First-principles data

When the removal of one surface atom as AgH(g) on H-covered Ag(111) at a coverage of 1.2 H atoms/nm², starting from the clean surface (0.86 nm² cell) is calculated with RPBE//r2SCAN+rVV10 (remark: not checked against measurements; an upper bound), the removal energy (at the easiest site found, with any ligands taken from the surface) is 2.09 eV.
We ran HSE06 ΔSCF on r2SCAN+rVV10 geometries on an S atom (in a molecule with no bond to the surface; bonded to 3 O and C; accepting an H bond from O) of intact adsorbed MeSO3H on Si(100)-(2×1) with one OH and one H coadsorbed on each dimer in a non-alternating arrangement along the row (coverage 0.85 per nm²) (remark: its lab check passed, but had no case like this; the surface is metastable, as it has a lower form; at best metastable, as a reacted form is lower) and found that its core-level S 2p3/2 binding energy (from the vacuum level of the adsorbate-free surface, calibrated to one measured line) is 173.77 eV.